Calculations on an In atom (bonded to 5 O; 2.83 Å from the defect) at interstitial H (charge -1; as a hydroxyl; nearest metals In at 2.6 Å, In at 2.8 Å, In at 2.8 Å, In at 2.8 Å and In at 2.8 Å) in amorphous In-Zn-O with In:Zn = 5:1 with LAK on r2SCAN geometries (remark: such values missed their lab check, which had only other elements; a learned potential made the glass; it may ionize in a larger cell; metals trap two of the electrons, and in HSE06 such forms are almost never as stable as charge +1; includes a lasting rearrangement of the glass; the sign means little, as η is near 1) yield a ¹¹⁵In nuclear quadrupole coupling constant (C_Q) of -152 MHz.
Calculations on an O atom (bonded to 3 In; to 3 In and 1 Zn without the defect; 1.87 Å from the defect) at an O vacancy (charge +2; the missing O was bonded to 3 In; nearest metals In at 2.1 Å, In at 2.5 Å, In at 2.8 Å, Zn at 3.0 Å and Zn at 3.3 Å) in amorphous In-Zn-O with In:Zn = 2:1 with LAK on r2SCAN geometries (remark: such values missed their lab check; a learned potential made the glass; includes a lasting rearrangement of the glass; the sign means little, as η is near 1) yield a C_Q(¹⁷O) of -3.11 MHz.
Calculations on Sb in place of Si at the coincident-lattice interface between the Si-terminated (111) face of CoSi2 and the (110) face of bcc Ta (most stable site, solute coverage 1 per 1.22 nm², surface-cell ratio 5:8, rotation angle 24.7°, Ta strain 0.5% and -1.5%) with r²SCAN (remark: an idealized interface, with no sites tried inside the Ta) yield a minimum Sb-Co distance from the solute of 2.36 Å, a minimum Sb-Ta distance from the solute of 2.64 Å, a minimum Sb-Si distance from the solute of 2.72 Å, a Bader charge of the antimony solute of -0.31 e and a Voronoi cell volume of the Sb solute of 15.3 Å3.
With HSE06 ΔSCF on r2SCAN geometries, we obtain for a complex of a B antisite on the N site and an Al atom occupying a B lattice site (B_N–Al_B) in h-BN (at the measured lattice, charge 0, atom: N with 2 B at 1.42 to 1.43 Å and 1 Al at 1.80 Å, 1.8 Å from the defect) (remark: such values missed their lab check) a N 1s binding energy shift with respect to the pristine bulk of -1.16 eV.
Calculations on wurtzite AlN with 12.5% Ca and 12.5% Sn on the cation sublattice (stress-free, single Al36Ca6Sn6N48 special quasirandom structure, collective polarization reversal through the hexagonal-BN-like intermediate) with r2SCAN+rVV10 (remark: not checked against measurements) yield a ferroelectric switching energy barrier of 240.6 meV per formula unit, an E_reversed − E_initial (dopants fixed in place) of -10.2 meV per formula unit and a switched charge density along c divided by two (P_s) of 122.7 μC cm⁻².
Calculations on O-vacancy defect near the interface of an amorphous La2O3 film on amorphous SiO2 (4.9 Å inside amorphous La2O3 from interface 1, site with 4 bonds to La, E_F set at E_V of amorphous La2O3, exchange with O2 molecules) with HISS (remark: one site in one model; includes a wider rearrangement of the stack; the carrier is trapped on other atoms nearby; not converged with the cell's size; not checked against measurements) yield an E_f (q = -1) of 10.53 eV.
Calculations on the reaction H2* → 2 H* on Al-terminated Al3Ti(110) precovered with 3.6 N(CH3)2 per nm² (1.4 nm² cell) with r2SCAN+rVV10//rev-vdW-DF2 (remark: not checked against measurements) yield a reaction energy at infinite separation of the adsorbed species of -0.73 eV.
Calculations on F2 adsorbed on Si(111), with one Cl on each top Si atom (coverage 0.87 per nm², reacted: split into 2 × F (on Si), 1 F-F bond opened) with r2SCAN+rVV10 (remark: not checked against measurements; other products may be lower) yield an adsorption energy of the reacted state relative to the gas-phase molecule (negative if exothermic) of -6.22 eV.
Calculations on RhF6 adsorbed on Si-terminated MnP-type RhSi(011) (axes b < a < c) precovered with 7.6 I per nm² (in-plane cell area 1.58 nm²) with RPBE//rev-vdW-DF2 (remark: the same calculation in rev-vdW-DF2 missed its lab check on clean surfaces; the layer rearranges into a higher form than its reference, and a lower one may exist; it may split as it lands) yield an E_ads − E_ads(clean surface), positive if weaker of 2.93 eV.
Calculations on a complex of a P atom occupying a C lattice site and a B atom occupying a C lattice site (P_C–B_C) in 4H-SiC (P6_3mc) (4H polytype, charge +1, spin 1/2, on the quasi-cubic site of C and the quasi-cubic site of C, about C1 symmetry, nucleus: Si with 2 C at 1.84 to 1.85 Å, 1 B at 1.93 Å and 1 P at 2.17 Å, 1.93 Å from the atom with the most spin) with HSE (remark: the isotropic part lacks core polarization) yield a ²⁹Si isotropic hyperfine coupling constant of -22.4 MHz and a silicon-29 dipolar hyperfine coupling constant (A∥ − A_iso)/2 of -9.09 MHz.
With BEEF-vdW on rescaled rev-vdW-DF2 geometries, we obtain for Rh_Ta defect at a depth of 3.7 Å in N-terminated ε-TaN(10-11) (remark: the same calculation in rev-vdW-DF2 missed its lab check on pure metals; metastable, as a structure with a displaced host atom lies lower) an energy to replace one tantalum atom with rhodium using the elemental solids as reservoirs of 4.18 eV.
Calculations on [Co(H2O)6]³⁺(aq) + C5H7O2⁻(aq) ⇌ [Co(C5H7O2)(H2O)4]²⁺(aq) + 2 H2O (ligand, in any protonation state: acetylacetonate) with LC-ωPBE-D3(BJ)/SMD//B3LYP-D4 with no outer waters (remark: the same calculation in ωB97M-V/SMD missed its lab check; the method's mean absolute error on like measurements is 10.4 log units) yield a log10 of the stability constant at 25 °C of 32.5.